Ga₄AlAs₅ [No. 82]; DFT-PBEsol; cell length a 8.996 angstrom; cell parameter along the c axis 5.689 angstrom; ρ_calc 4.909 g/cm³; average nearest-neighbour interatomic distance 2.462 angstrom; minimum first-shell distance around Ga 2.464 angstrom; largest Ga–ligand distance in the first coordination shell 2.466 angstrom
Mo₂SSe₃ [No. 187], +1.5% biaxial strain in the (0001) plane; PBE+D3(BJ); cell length a 3.293 angstrom; cell parameter along the c axis 24.99 angstrom; ρ_calc 6.521 g/cm³; average nearest-neighbour interatomic distance 2.497 angstrom; minimum first-shell distance around Se 2.531 angstrom; largest Se–ligand distance in the first coordination shell 2.539 angstrom